DFT results

formula, symmetry, system, functional, result, observed
ordered K0.5Rb0.5AgO2, Amm2, -, MACE-MPA-0 (machine-learned potential), Voigt–Reuss–Hill shear modulus 14.33 GPa; polycrystalline Young's modulus (Hill) 37.29 GPa; highest Γ-point phonon frequency of the simulation cell 528.0 cm^-1; enthalpy of mixing ΔH_mix from the Cmcm end members RbAgO2 and KAgO2 1.938 meV per atom; Poisson's ratio νH in the Hill approximation 0.301; polycrystalline longitudinal sound velocity 3.566 km/s, -
SrAg2GaGe, Imm2, on the lattice of SrZn2GaGe, HSE, N(E) within ~0.2 eV of EF 0.310 states/eV per atom, -
TiCaO3, R-3, -, HSE, calculated band gap 5.43 eV, "TiCaO3 (orthorhombic, Pnma): band gap = 3.6 eV"
Hf8Ag2CuNi, I4/mmm, -, LDA, N(E) within ~0.4 eV of EF 0.619 states/eV per atom, -